According to LAK on r²SCAN geometries, an H atom (neighbours Ga at 1.59 Å (which has 3 O), Zn at 1.84 Å (4 O); nearest O at 2.50 and 2.75 Å) at an O vacancy holding one H (charge 0; as H on metal; the missing O was bonded to 1 In, 1 Ga and 1 Zn; nearest metals Ga at 1.8 Å, Zn at 2.1 Å, In at 2.5 Å, Zn at 2.7 Å and Zn at 3.2 Å) in amorphous InGaZnO4 (remark: not checked against measurements; a learned potential made the glass; it may ionize in a larger cell; this form is never the stable one in HSE06) has a ¹H isotropic hyperfine parameter a of 13.1 MHz, a ¹H hyperfine coupling tensor principal component (smallest in magnitude) of 9.8 MHz, a ¹H A-tensor principal value (middle by absolute value) of 10.7 MHz and a ¹H HFCC (largest-magnitude principal component) of 18.7 MHz.